Computed values

Task: estimate the GFN1-xTB (tight binding) result for Ge9Si5 in R3m (+1.6% biaxial strain in the (0001) plane, other dimensions held).
Answer: calculated minimum direct band gap 0.508 eV

Task: estimate the rev-vdW-DF2 result for PbBrI in P3m1 (+0.8% biaxial strain in the (0001) plane).
Answer: calculated minimum direct band gap 2.271 eV